formula & space group & case & functional & remark & result \\
\hline
wurtzite CdSe (P63mc) with I on 6.25% of the Se sites (1.1×10²¹ cm⁻³) & - & periodic array of neutral dopants, at the undoped r2SCAN+rVV10 lattice, no spin-orbit coupling & r2SCAN & the same calculation in HSE06 missed its lab check & calculated change in the band gap on doping (between the host-like band edges) -0.010 eV \\
alpha-Al$_2$O$_3$ & No. 167 & bismuth dopant on an aluminum site, charge +1, spin 1/2, about C3 symmetry, nucleus: O with 3 Al at 1.84 to 1.98 Å and 1 Bi at 2.08 Å, 2.08 Å from the atom with the most spin, mean of 3 alike & HSE06 & - & principal ¹⁷O hyperfine value (smallest in size) -40.1 MHz; principal ¹⁷O hyperfine value (middle in size) -40.2 MHz; principal ¹⁷O hyperfine value (largest in size) -136 MHz; core-polarization part of the isotropic ¹⁷O hyperfine coupling 26.2 MHz \\
pristine Ta-terminated θ-TaN (0001) surface & - & ordered monolayer of the phosphonic acid C8H19O3P (R-PO(OH)2 → RPO3H* + ½ H2, R = octyl), 3.84 molecules per nm², 2 per cell & optB88-vdW on rev-vdW-DF2 geometries & this kind of calculation missed its lab check; such changes were mostly too negative; noisy by about 0.05 eV; a head's P has sunk onto the metal, so it's no plain phosphonate; a packing that reacted further is lower, so the layer may not last; a proton has passed between the heads, so the equation gives their average form & change in work function on coating -2.11 eV \\
a-InGaZnO (In:Ga:Zn = 2:1:3) & - & In atom (bonded to 6 O at 2.10 to 2.30 Å), defect-free, quenched sample 6 & r2SCAN with semicore states & such values missed their lab check, which had only other elements; a learned potential made the glass & quadrupole coupling C_Q of ¹¹⁵In -110 MHz \\
wurtzite ZnO containing 25 at.% cadmium relative to total cations & - & (0001) film at -1% biaxial strain, one quasi-random Zn36Cd12O48 cell, uniform polarization reversal through the layered hexagonal structure & r2SCAN & the same calculation in r2SCAN+rVV10 missed its lab check; real films switch at far lower fields & intrinsic coercive field from the path's steepest slope (forward) 36.0 MV/cm; intrinsic coercive field from the path's steepest slope (backward) 34.9 MV/cm \\
bare GaAs (110) substrate & - & surface Ga atom (bonded to 3 As, and to P of the adsorbate; 0.5 Å below the adsorbate-free surface's top heavy atom) beside intact adsorbed PH3, coverage 0.74 per nm² & PBEsol ΔSCF on r2SCAN+rVV10 geometries & its lab check passed, but had no case like this; its calibration, in a metal, may not carry over & core-level Ga 2p3/2 binding energy (from the vacuum level of the adsorbate-free surface, calibrated to one measured line) 1121.78 eV \\
Pca2₁ Hf$_{0.5}$Zr$_{0.5}$O$_2$ with an uncompensated oxygen-vacancy concentration of 1.56% of the O sublattice & - & (001) film at 0% biaxial strain, one quasi-random Hf16Zr16O63 cell, uniform polarization reversal with the polar and spacer layers swapping roles & PBEsol & not checked against measurements & switching barrier 61.4 meV per formula unit; energy of the reversed state relative to the start, with the dopants left in place 7.8 meV per formula unit; spontaneous polarization (half the charge switched along c) 54.8 μC/cm² \\
Pca2_1 Hf$_{0.5}$Zr$_{0.5}$O$_2$ (001) slab in vacuum (6 cation layers) & - & polar axis c, Hf and Zr in alternate planes, with 1 HCl taken up on each face per 26 Å² cell, faces named by its polarization as cut & HSE06 on r2SCAN+rVV10 geometries & not checked against measurements; the film left that phase as it relaxed, and what it became depends on the search; sensitive to the arrangement of H & vacuum level at the polarization's positive face minus that at its negative face 0.41 eV \\
cubic Zn$_4$SeS$_3$ & No. 215 & nitrogen dopant on a selenium site, an ordered alloy, in the growth that favours it most, with chemical potentials relative to the elements of -1.03 eV for N and -1.7 eV for Se & r2SCAN with HSE06 band edges & not checked against measurements & formation energy with Fermi level at valence band top (charge +2) 3.16 eV; formation energy with Fermi level at valence band top (charge +1) 3.05 eV; formation energy with Fermi level at valence band top (charge -1) 3.08 eV; formation energy with Fermi level in mid gap 1.57 eV \\
the reaction 2 Ni(Me-amd)2(g) + 11/2 [AlH(CH3)2]2(g) → Ni2Al3(s) + 2 Al(Me-amd)(CH3)2(g) + 6 Al(CH3)3(g) + 2 CH3NC(CH3)NCH2(g) + 13/2 H2(g) & - & Me-amd: N,N'-dimethylacetamidinate & r2SCAN+rVV10//rev-vdW-DF2 & this method missed its lab check, putting depositions too far uphill & electronic reaction energy -1.05 eV; reaction free energy with each gas at 1 bar (200 °C) -7.70 eV; reaction free energy with each gas at 1 bar (300 °C) -8.93 eV; reaction free energy with each gas at 1 bar (400 °C) -10.18 eV \\
amorphous SiO2 with 4.1 OH per nm² & - & reaction O-H* + O-Ni(acac)* → (O)2Ni* + Hacac (later ligand exchange; following O-H* + Ni(acac)2 → O-Ni(acac)* + Hacac; the grafted Ni is bonded to one O, one OH and one Si of the surface), 1.45 nm² cell & ωB97M-V//r2SCAN+rVV10 & not checked against measurements; a structure isn't fully relaxed; one patch of a glass that a learned potential made & reaction energy (to the separated products, at the best site found) 2.10 eV \\
bare Cu(111) & - & band of the bend of CH bonded to two C and Ru (the 2nd highest in wavenumber of 6 such; one mode per cell) at the reacting site after the step RuCp2 → Ru(C5H5)* + C5H5*, 0.9 nm² cell & r2SCAN+rVV10 & such values missed their lab check in r2SCAN+rVV10; the product may have lower forms & harmonic wavenumber 1267 cm-1; harmonic wavenumber with D in place of H 993 cm-1 \\